{"compound": "zinc-blende CdTe", "system": "tantalum dopant on a cadmium site, total magnetic moment 1 μB for q = +2 and 2 μB for q = +1", "method": "hybrid DFT (HSE06)", "remark": "such barriers missed their lab check, and real ones can be far lower", "classical electron capture barrier at charge +2 from the configuration coordinate diagram [eV]": 0.57, "Eb (Marcus), electron capture, q = +2 [eV]": 0.61, "Eb,p (classical, CC diagram, q = +1 before capture) [eV]": 0.07, "Eb (Marcus), hole capture, q = +1 [eV]": 0.06}
{"compound": "α-Al2O3", "space_group": "R-3c, no. 167", "system": "tantalum dopant on an aluminum site, total magnetic moment 0 μB for q = +2 and 1 μB for q = +1", "method": "hybrid DFT (HSE06)", "remark": "from an extrapolated curve; such barriers missed their lab check, and real ones can be far lower", "classical electron capture barrier at charge +2 from the configuration coordinate diagram [eV]": 1.39}
{"compound": "zinc-blende SiGe", "space_group": "F-43m", "system": "P on Si's site next to a vacancy of Ge, an ordered alloy, net spin 1 μB at charge 0 and 0 μB at charge -1", "method": "DFT (r2SCAN)", "remark": "the same atoms are lower as another defect; the carrier changes its orbital on the way; from an extrapolated curve; such barriers missed their lab check, and real ones can be far lower", "classical electron capture barrier at charge 0 from the configuration coordinate diagram [eV]": 1.90, "Eb (Marcus), electron capture, q = 0 [eV]": 0.05, "Eb,p (classical, CC diagram, q = -1 before capture) [eV]": 0.00, "Eb (Marcus), hole capture, q = -1 [eV]": 0.00}
{"compound": "rutile TiO2", "space_group": "P42/mnm", "system": "Au on Ti's site, net spin 0 μB at charge -1 and 1 μB at charge -2", "method": "HISS", "remark": "depends on the cell's size; the host also self-traps holes; a lower state was found; such barriers missed their lab check, and real ones can be far lower", "Eb,p (classical, CC diagram, q = -2 before capture) [eV]": 0.51, "Eb (Marcus), hole capture, q = -2 [eV]": 0.51}
{"compound": "4H-SiC", "system": "complex of a carbon vacancy and a germanium dopant on a silicon site, Si at the h site, C at the k site, total moment 0 μB for q = 0 and 1 μB for q = -1, metastable geometry for q = -1", "method": "hybrid DFT (HSE06)", "remark": "from an extrapolated curve; such barriers missed their lab check, and real ones can be far lower", "Eb,p (classical, CC diagram, q = -1 before capture) [eV]": 2.22}
{"compound": "diamond cubic Si", "space_group": "Fd-3m", "system": "Ga on Si's site next to interstitial Ni, net spin 1 μB at charge 0 and 0 μB at charge -1", "method": "DFT (r2SCAN)", "remark": "such barriers missed their lab check, and real ones can be far lower", "classical electron capture barrier at charge 0 from the configuration coordinate diagram [eV]": 0.46, "Eb (Marcus), electron capture, q = 0 [eV]": 0.34, "Eb (Marcus), hole capture, q = -1 [eV]": 0.26}
{"compound": "α-quartz SiO2", "space_group": "P3221", "system": "S on O's site next to interstitial H, net spin 1 μB at charge 0 and 0 μB at charge -1, in a metastable form at charge -1", "method": "DD-r2SCAN", "remark": "one charge is never the lowest (negative U); one vibration describes it poorly; such barriers missed their lab check, and real ones can be far lower", "classical electron capture barrier at charge 0 from the configuration coordinate diagram [eV]": 0.49, "Eb (Marcus), electron capture, q = 0 [eV]": 0.12, "Eb (Marcus), hole capture, q = -1 [eV]": 1.36}
{"compound": "β-Ga2O3", "system": "complex of an oxygen vacancy and a calcium dopant on a gallium site, with the O site 3-coordinated by Ga (⟨d⟩ = 1.91 Å) and the Ga site 6-coordinated by O (⟨d⟩ = 2.00 Å), net spin moment 0 μ_B at q = +1, 1 μ_B at q = 0", "method": "DFT (r2SCAN)", "remark": "one charge is never the lowest (negative U); one vibration describes it poorly; from an extrapolated curve; such barriers missed their lab check, and real ones can be far lower", "classical electron capture barrier at charge +1 from the configuration coordinate diagram [eV]": 0.55, "Eb (Marcus), electron capture, q = +1 [eV]": 0.34}
{"compound": "wurtzite GaN", "space_group": "P63mc", "system": "Zn on Ga's site next to a vacancy of Ga, net spin 2 μB at charge -2 and 1 μB at charge -3, in a metastable form at charge -3", "method": "DFT (r2SCAN)", "remark": "the pair isn't bound at some charges; from an extrapolated curve; such barriers missed their lab check, and real ones can be far lower", "classical electron capture barrier at charge -2 from the configuration coordinate diagram [eV]": 0.01, "Eb,p (classical, CC diagram, q = -3 before capture) [eV]": 2.02}
{"compound": "C", "space_group": "Fd-3m", "system": "S on C's site next to a vacancy of C, net spin 0 μB at charge 0 and 1 μB at charge -1", "method": "DFT (r2SCAN)", "remark": "such barriers missed their lab check, and real ones can be far lower", "classical electron capture barrier at charge 0 from the configuration coordinate diagram [eV]": 1.97, "Eb (Marcus), electron capture, q = 0 [eV]": 1.64}
{"compound": "cubic Y2O3", "space_group": "Ia-3, no. 206", "system": "bismuth dopant on an yttrium site, at the Y site with 6 O neighbors (average distance 2.28 Å), spin moment 1 μB in the +1 charge state and 0 μB in the 0 charge state", "method": "DD-r2SCAN", "remark": "one charge is never the lowest (negative U); the host also self-traps holes; such barriers missed their lab check, and real ones can be far lower", "Eb,p (classical, CC diagram, q = 0 before capture) [eV]": 0.49, "Eb (Marcus), hole capture, q = 0 [eV]": 0.34}
{"compound": "3C-GaP", "system": "phosphorus vacancy, total magnetic moment 1 μB for q = 0 and 0 μB for q = -1", "method": "DD-r2SCAN", "remark": "one charge is never the lowest (negative U); one vibration describes it poorly; from an extrapolated curve; such barriers missed their lab check, and real ones can be far lower", "Eb,p (classical, CC diagram, q = -1 before capture) [eV]": 0.68}
{"compound": "baddeleyite-type HfO2", "system": "complex of a hafnium vacancy and a tungsten dopant on a hafnium site, total magnetic moment 2 μB for q = +2 and 1 μB for q = +1", "method": "DFT (r2SCAN)", "remark": "the same atoms are lower as another defect; the pair isn't bound at some charges; from an extrapolated curve; such barriers missed their lab check, and real ones can be far lower", "classical electron capture barrier at charge +2 from the configuration coordinate diagram [eV]": 1.97, "Eb (Marcus), electron capture, q = +2 [eV]": 1.89}
{"compound": "beta-Si3N4", "space_group": "P63/m", "system": "Ge on Si's site next to P on Si's site, net spin 1 μB at charge 0 and 0 μB at charge -1, in a metastable form at charge 0", "method": "HISS", "remark": "one charge is never the lowest (negative U); it has rearranged away from the named sites; one vibration describes it poorly; from an extrapolated curve; such barriers missed their lab check, and real ones can be far lower", "Eb,p (classical, CC diagram, q = -1 before capture) [eV]": 0.60}
{"compound": "MgO", "space_group": "Fm-3m", "system": "Pd on Mg's site, net spin 0 μB at charge +2 and 1 μB at charge +1", "method": "hybrid DFT (HSE06)", "remark": "the carrier changes its orbital on the way; from an extrapolated curve; such barriers missed their lab check, and real ones can be far lower", "classical electron capture barrier at charge +2 from the configuration coordinate diagram [eV]": 2.05}
{"compound": "wurtzite ZnO", "space_group": "P63mc", "system": "P on O's site, net spin 0 μB at charge +1 and 1 μB at charge 0", "method": "DFT (r2SCAN)", "remark": "one charge is never the lowest (negative U); the spin is unsure; a lower electronic state was found; one vibration describes it poorly; such barriers missed their lab check, and real ones can be far lower", "classical electron capture barrier at charge +1 from the configuration coordinate diagram [eV]": 0.39, "Eb,p (classical, CC diagram, q = 0 before capture) [eV]": 0.14}
{"compound": "baddeleyite (ZrO2)", "system": "tin dopant on a zirconium site, total magnetic moment 1 μB for q = -1 and 0 μB for q = -2", "method": "HISS", "remark": "one charge is never the lowest (negative U); from an extrapolated curve; such barriers missed their lab check, and real ones can be far lower", "classical electron capture barrier at charge -1 from the configuration coordinate diagram [eV]": 0.01}
{"compound": "wurtzite AlN", "space_group": "P63mc", "system": "Zn on Al's site next to a vacancy of Al, net spin 3 μB at charge -1 and 2 μB at charge -2", "method": "hybrid DFT (HSE06)", "remark": "the spin is unsure; the pair isn't bound at some charges; from an extrapolated curve; such barriers missed their lab check, and real ones can be far lower", "Eb,p (classical, CC diagram, q = -2 before capture) [eV]": 1.82}
{"compound": "tetragonal SrTiO3", "space_group": "I4/mcm, no. 140", "system": "rhenium dopant on a titanium site, total magnetic moment 2 μB for q = +1 and 3 μB for q = 0", "method": "DD-r2SCAN", "remark": "the carrier changes its orbital on the way; depends on the cell's size; may include a distortion of the host itself; from an extrapolated curve; such barriers missed their lab check, and real ones can be far lower", "Eb,p (classical, CC diagram, q = 0 before capture) [eV]": 0.80}
{"compound": "c-In2O3", "system": "complex of an oxygen vacancy and a hafnium dopant on an indium site, at the In site with 6 O neighbors (average distance 2.19 Å), spin moment 0 μB in the +3 charge state and 1 μB in the +2 charge state", "method": "DFT (r2SCAN)", "remark": "the pair isn't bound at some charges; the host also self-traps holes; such barriers missed their lab check, and real ones can be far lower", "Eb,p (classical, CC diagram, q = +2 before capture) [eV]": 0.22}
{"compound": "wurtzite BeO", "space_group": "P6_3mc, no. 186", "system": "beryllium vacancy, total magnetic moment 1 μB for q = -1 and 0 μB for q = -2", "method": "DFT (r2SCAN)", "remark": "the carrier changes its orbital on the way; from an extrapolated curve; such barriers missed their lab check, and real ones can be far lower", "Eb,p (classical, CC diagram, q = -2 before capture) [eV]": 0.58}
{"compound": "zinc-blende ZnTe", "system": "iron dopant on a zinc site, total magnetic moment 4 μB for q = 0 and 3 μB for q = -1", "method": "DFT (r2SCAN)", "remark": "such barriers missed their lab check, and real ones can be far lower", "classical electron capture barrier at charge 0 from the configuration coordinate diagram [eV]": 0.28, "Eb (Marcus), electron capture, q = 0 [eV]": 0.27}
{"compound": "zinc-blende AlAs", "space_group": "F-43m", "system": "vacancy of Al, net spin 1 μB at charge -2 and 0 μB at charge -3", "method": "HISS", "remark": "from an extrapolated curve; such barriers missed their lab check, and real ones can be far lower", "Eb,p (classical, CC diagram, q = -3 before capture) [eV]": 1.59}
{"compound": "ordered Hf0.5Zr0.5O2", "space_group": "Pc, no. 7", "system": "complex of the hydrogen interstitial and an oxygen vacancy, at an O site coordinated by 1 Hf and 2 Zr (mean distance 2.11 Å), magnetic moment 0 μB in charge state -1 and 1 μB in charge state -2, metastable configuration in charge state -1", "method": "DFT (r2SCAN)", "remark": "such barriers missed their lab check, and real ones can be far lower", "classical electron capture barrier at charge -1 from the configuration coordinate diagram [eV]": 0.11}